Within MACE-MPA-0 (machine-learned potential), InGeSb (space group #186) is found to have a formation energy of 0.08 eV/atom.